DFT results

Q: What does r2SCAN with independent particles and r2SCAN's gap, at long wavelengths give for Ca₂BiO₂(AsO₄) (Cmc2₁) (gap: own, wavelength: 589, thickness: 500)?
A: The static refractive index in the independent-particle approximation is 1.95 and the long-wavelength birefringence in the independent-particle approximation is 0.092.

Task: estimate the r2SCAN with independent particles and HSE06's gap, at long wavelengths result for Ba₂WO₅ (Pnma) (gap: HSE06, wavelength: 589, thickness: 500).
Answer: static refractive index in the independent-particle approximation 2.07 and long-wavelength birefringence in the independent-particle approximation 0.033